Relaxed structures from a DFT study of Be on Ga's site next to Cl on O's site in Ga2O3 (C2/m); on the Ga site with 4 O at a mean 1.84 Å and the O site with 3 Ga at a mean 1.91 Å

They can include metastable forms, forms that only their symmetry keeps from distorting, and reference structures, such as a clean host or a free molecule. Many lattices were held, and may come from another functional. Learned potentials proposed many of the starting structures, and made any amorphous part.

A supercell with the defect (1 Be, 1 Cl, 67 Ga and 101 O atoms, charge +1, net moment 1 μB), relaxed in HSE06:
170
Lattice="-3.3507 -4.5598 -11.2842 -1.3888 -12.1593 5.641 -10.8679 6.0797 -5.6454" pbc="T T T"
Ga -13.525 1.519 -15.265
O -13.051 -4.563 -13.49
O -13.067 -1.507 -13.503
O -13.057 1.528 -13.495
Ga -10.146 -3.014 -12.99
Ga -10.17 0.032 -12.943
O -9.182 -1.492 -12.665
O -9.202 -4.55 -12.648
Ga -13.411 -3.023 -12.364
Ga -13.417 -6.079 -12.338
Ga -13.398 0.011 -12.338
O -11.501 -3.005 -11.699
O -11.501 -6.084 -11.619
O -5.399 -4.565 -11.641
O -11.512 0.019 -11.647
O -13.56 -7.625 -10.931
O -7.457 -6.084 -10.913
O -13.548 -4.551 -10.932
O -7.448 -3.038 -10.921
O -13.554 -1.517 -10.928
Ga -11.631 -7.729 -10.399
Ga -11.627 -4.428 -10.382
Ga -11.675 -10.685 -10.232
Ga -5.56 -6.08 -10.235
Ga -5.561 -3.041 -10.232
Ga -11.679 -1.479 -10.225
Ga -11.675 1.535 -10.24
O -9.793 -7.607 -9.881
O -3.643 -6.077 -9.927
O -9.78 -4.565 -9.907
O -9.767 -1.519 -9.929
O -9.759 1.52 -9.926
Ga -8.78 -9.129 -9.628
Ga -8.792 -6.086 -9.616
Ga -8.783 -3.038 -9.624
Ga -8.778 -0.006 -9.628
O -12.022 -12.175 -9.076
O -11.977 -9.124 -9.093
O -5.897 -7.601 -9.078
O -5.909 -4.563 -9.078
O -11.984 -3.034 -9.098
O -5.896 -1.516 -9.082
O -12.02 0.021 -9.073
O -11.97 3.065 -9.091
Cl -12.225 -6.11 -8.785
O -8.334 -12.141 -7.851
O -8.339 -0.017 -7.853
O -8.404 -9.081 -7.835
O -8.365 -6.104 -7.837
O -8.373 -3.072 -7.843
Ga -5.443 -13.682 -7.306
Ga -5.437 -10.643 -7.311
Ga -11.616 -9.07 -7.307
Ga -5.407 -7.597 -7.315
Ga -5.454 -4.563 -7.305
Ga -11.555 -3.14 -7.304
Ga -5.437 -1.515 -7.306
Ga -11.56 -0.038 -7.298
Ga -11.562 3.024 -7.303
O -4.449 -12.163 -7.016
O -10.599 -10.581 -7.015
O -4.442 -9.126 -7.024
O -4.44 -6.07 -7.018
O -4.47 -3.046 -7.007
O -10.596 -1.575 -7.021
O -10.582 1.499 -7.016
O -10.569 4.55 -7.044
O -10.635 -4.683 -6.898
Be -11.495 -5.991 -6.765
Ga -8.662 -13.67 -6.696
Ga -8.676 -10.631 -6.69
O -10.685 -7.465 -6.748
Ga -8.716 -4.578 -6.678
Ga -2.569 -3.042 -6.684
Ga -8.687 -1.537 -6.693
Ga -8.673 1.506 -6.7
Ga -8.596 -7.586 -6.648
O -6.782 -13.675 -6.009
O -6.776 -10.629 -6.017
O -12.928 -9.098 -6.012
O -6.74 -7.6 -6.008
O -6.791 -4.569 -6.013
O -6.789 -1.529 -6.016
O -6.785 1.519 -6.025
O -12.853 -6.059 -5.949
O -8.831 -12.144 -5.286
O -8.806 -9.108 -5.285
O -8.795 -6.091 -5.262
O -2.698 -4.545 -5.274
O -8.839 -3.049 -5.276
O -2.719 -1.507 -5.272
O -8.839 -0.008 -5.288
O -8.833 3.04 -5.292
Ga -6.936 -12.158 -4.602
Ga -6.911 -9.124 -4.592
Ga -13.114 -7.573 -4.617
Ga -6.907 -6.076 -4.596
Ga -6.946 -3.044 -4.616
Ga -6.951 -0.008 -4.615
Ga -6.936 3.027 -4.609
O -11.088 -7.596 -4.477
O -5.037 -15.204 -4.274
O -5.015 -12.157 -4.288
O -5.008 -9.114 -4.282
O -5.01 -6.076 -4.27
O -5.038 -3.04 -4.264
O -11.159 -1.515 -4.26
O -5.047 0.003 -4.265
O -11.157 1.521 -4.267
O -11.148 -4.561 -4.213
Ga -4.049 -13.688 -3.981
Ga -4.034 -10.635 -3.983
Ga -10.136 -9.147 -3.997
Ga -4.023 -7.596 -3.979
Ga -10.124 -6.055 -3.975
Ga -4.035 -4.55 -3.978
Ga -10.167 -3.029 -3.972
Ga -4.062 -1.514 -3.977
Ga -10.167 0.003 -3.982
Ga -10.172 3.044 -3.993
O -7.292 1.518 -3.459
O -7.273 -10.638 -3.442
O -7.266 -7.601 -3.442
O -7.283 -4.563 -3.449
O -7.291 -1.525 -3.444
O -3.638 -13.691 -2.194
O -3.622 -10.627 -2.199
O -9.734 -9.116 -2.225
O -3.57 -7.599 -2.207
O -9.725 -6.108 -2.207
O -3.587 -4.55 -2.202
O -9.702 -3.042 -2.196
O -3.601 -1.517 -2.202
O -3.596 1.522 -2.205
Ga -6.814 -10.642 -1.665
Ga -6.819 -7.604 -1.666
Ga -6.792 -4.571 -1.696
Ga -6.822 -1.515 -1.681
O -5.838 -12.161 -1.366
O -5.837 -9.118 -1.367
O -5.824 -6.087 -1.379
O -11.979 -4.566 -1.364
O -5.851 -3.037 -1.349
Ga -3.914 -6.082 -1.051
Ga -10.083 -4.577 -1.067
Ga -3.908 -12.15 -1.044
Ga -3.923 -9.115 -1.04
Ga -10.059 -7.616 -1.033
Ga -3.927 -3.036 -1.041
Ga -3.933 0.004 -1.045
O -2.034 -9.132 -0.361
O -8.164 -7.609 -0.368
O -2.035 -6.081 -0.359
O -8.155 -4.603 -0.41
O -2.037 -3.038 -0.365
O -4.089 -10.652 0.369
O -4.087 -7.603 0.36
O -10.213 -6.079 0.366
O -4.094 -4.556 0.367
Ga -2.199 -7.605 1.043
Ga -2.199 -4.563 1.046
Ga -2.198 -10.645 1.056
O -6.418 -9.124 1.37
O -6.414 -6.088 1.361
Ga -5.43 -10.645 1.656
Ga -5.424 -7.608 1.655
O -2.523 -12.172 2.226
O -2.546 -9.122 2.207
O -2.555 -6.079 2.204
Ga -2.094 -12.17 3.999
